Crystal	Symmetry	Case	Method	Remark	Result	observed
ZnRu<sub>4</sub>Hf<sub>3</sub>	#166	+1% biaxial strain in the (0001) plane	SevenNet-0 (machine-learned potential)	-	energy relative to the unstrained structure 1.708 meV atom⁻¹; mean in-plane stress σ<sub>∥</sub> (positive = tensile) 1.696 GPa	-
BaVMnP2	C2	-	MACE-MPA-0 (machine-learned potential)	-	average volume per atom 19.8 A^3/atom	-
Be<sub>2</sub>F<sub>3</sub>I	#8	+1.5% uniaxial strain along [010], other dimensions held	HSE06+D3	-	calculated lowest direct bandgap 6.046 eV; energy relative to the unstrained structure 1.172 meV atom⁻¹; uniaxial stress σ (positive in tension) 1.536 GPa	-
Ni<sub>7</sub>Fe<sub>3</sub>	#12	+4.5% biaxial strain in the (001) plane, other dimensions held	HSE06 hybrid DFT	-	DOS within ~0.2 eV of E<sub>F</sub> 0.211 states/eV per atom; spin polarisation in the vicinity of the Fermi level 11.09 %; max. atomic spin moment m<sub>s</sub> 3.553 μB	-
GaIn<sub>3</sub>As<sub>4</sub>	#139	-	PET-OMat-S (machine-learned potential)	-	average volume per atom 22.9 A^3/atom	-
AuYO<sub>2</sub>	#194	+1% biaxial strain in the (0001) plane, other dimensions held	DFT (PBEsol)	-	minimum optical phonon frequency ω<sub>min</sub> at the Γ point (imaginary modes negative) 28.09 1/cm; average high-frequency dielectric constant 5.597; n<sub>∞</sub> (orientational average) 2.366; double refraction (n<sub>e</sub> − n<sub>o</sub>) -0.116	-
open-framework elemental silicon (Si24)	-	-	MS0	-	m<sub>h</sub>* (harmonic average over directions) 0.340 mₑ	Si (phase not stated): hole mass = 0.16 m_e (lowest hole mass)
C4H5N3O2	P1	+3% uniaxial strain along [100]	HSE06+D3	-	calculated lowest direct bandgap 3.359 eV; m<sub>h</sub>* (harmonic average over directions) 1.539 mₑ	-
In2AlAs2Sb	P-3m1	-1% biaxial strain in the (0001) plane	MACE-MPA-0 (machine-learned potential)	-	energy relative to the unstrained structure 1.081 meV atom⁻¹; mean in-plane stress σ<sub>∥</sub> (positive = tensile) -0.736 GPa	-
Ag2ZrWO6	R3	-	CHGNet 0.3.0+D3(BJ) (machine-learned potential)	without LO-TO splitting	highest Γ-point phonon frequency 689 1/cm	-
YBiCu2Te4	P2/m	-	N12	-	calculated lowest direct bandgap 0.994 eV	-
Mg2Pb2Zn3S7	Cm	-	TPSS	-	calculated bandgap energy 1.37 eV	-
Ta3V2Mo4	P-3m1	-	r2SCAN meta-GGA	doubtful	DOS within ~0.2 eV of E<sub>F</sub> 0.809 states/eV per atom	-
In6PAs2Sb3	P1	-	DFT-LDA	doubtful: it includes the strain energy of another functional's geometry	formation energy per atom -0.12 eV/atom	-
SnCu<sub>2</sub>Te<sub>3</sub>	#44	-	r2SCAN meta-GGA	-	formation energy per atom -0.17 eV/atom	SnCu2Te3 (phase not stated): formation enthalpy = -118.7 kJ/mol (298 K, EMF)
rhombohedral moly disulfide	-	+1.5% shear strain between [1-100] and [0001]	r²SCAN50	-	calculated lowest direct bandgap 4.527 eV	-
SnPb<sub>3</sub>S<sub>4</sub>	#221	-	r2SCAN meta-GGA	-	Hill shear modulus 32.48 GPa; modulus of elasticity (Hill average) 82.19 GPa; elastic tensor component C<sub>11</sub> 140.8 GPa; elastic tensor component C<sub>12</sub> 17.10 GPa; elastic tensor component C<sub>44</sub> 20.46 GPa; ν<sub>VRH</sub> 0.265	-
Co5Pd3	R3m	spins ferromagnetic	r²SCAN+rVV10	doubtful: it includes the strain energy of another functional's geometry	formation energy per atom 0.07 eV/atom	-
PbGe<sub>3</sub>	#122	on the lattice of SnGe3	DFT (PBEsol)	-	DOS within ~0.2 eV of E<sub>F</sub> 0.069 states/eV per atom	-
Mo<sub>3</sub>TaSe<sub>6</sub>Te<sub>2</sub>	#8	-	rev-vdW-DF2	doubtful: it includes the strain energy of another functional's geometry	formation energy per atom -0.54 eV/atom	-
PdIrTi<sub>6</sub>	#200	-	SevenNet-l3i5 (machine-learned potential)	-	Hill shear modulus 37.78 GPa; modulus of elasticity (Hill average) 105.1 GPa; elastic tensor component C<sub>11</sub> 221.7 GPa; elastic tensor component C<sub>12</sub> 130.7 GPa; elastic tensor component C<sub>44</sub> 33.37 GPa; ν<sub>VRH</sub> 0.391	-
C<sub>10</sub>H<sub>10</sub>Br<sub>6</sub>IN<sub>2</sub>P	#12	-	r²SCAN+D3(BJ)	-	mean radius of the first coordination shell around the bromine site 2.366 angstrom	-
Ag<sub>2</sub>Mg<sub>2</sub>Sr	#139	-	PET-OMat-S (machine-learned potential)	-	minimum optical phonon frequency ω<sub>min</sub> at the Γ point (imaginary modes negative) 76.89 1/cm	-
Zn<sub>3</sub>Pb<sub>2</sub>Te<sub>5</sub>	#160	at 3 GPa	HSE06 hybrid DFT	-	calculated lowest direct bandgap 1.489 eV	-
SnHgF<sub>6</sub>	#148	-	DFT-LDA	-	calculated bandgap energy 2.61 eV	-
SnIn<sub>4</sub>Mg<sub>4</sub>	#8	on the lattice of Mg4In4Ga	r2SCAN meta-GGA	-	average nearest-neighbor distance 3.045 angstrom; average nearest-neighbor distance at the 12-coordinate Sn site 3.203 angstrom	-
Al<sub>2</sub>InP<sub>2</sub>As	#156	-	TPSS	-	effective mass of electrons 0.38 mₑ	-
Ga<sub>2</sub>O<sub>2</sub>ClBr	#25	-	DD-PBE0	-	calculated lowest direct bandgap 4.992 eV	-
Pt<sub>3</sub>NiSr<sub>2</sub>Si<sub>4</sub>	#115	-	r²SCAN+SOC	-	DOS within ~0.2 eV of E<sub>F</sub> 0.472 states/eV per atom	-
Ir<sub>2</sub>ZrSiGe	#107	-3% uniaxial strain along [001]	DFT (PBEsol)	-	DOS within ~0.4 eV of E<sub>F</sub> 0.365 states/eV per atom; energy relative to the unstrained structure 13.40 meV atom⁻¹; uniaxial stress σ (positive in tension) -8.952 GPa	-
C<sub>8</sub>H<sub>7</sub>BrSe<sub>2</sub>	#2	-	rVV10	-	calculated bandgap energy 0.69 eV	-
Nb<sub>3</sub>TiCN<sub>3</sub>	#156	+0.8% biaxial strain in the (0001) plane	r²SCAN+rVV10	-	calculated bandgap energy 0.00 eV	-